1. bare (-111) surface of monoclinic ZrO$_{2}$, surface Zr atom (bonded to 6 O, and to O of the adsorbate; 1.4 Å below the adsorbate-free surface's top heavy atom; one of 2 alike) beside intact adsorbed O3, coverage 0.75 × 10¹⁴ cm⁻²: PBEsol ΔSCF on r2SCAN+rVV10 geometries (remark: its lab check passed, but had no case like this; its calibration, in a metal, may not carry over; less sure for a transition metal in a compound) Zr 3d5/2 BE (vs. E$_{vac}$ of the adsorbate-free surface, one-point calibration to experiment) 186.39 eV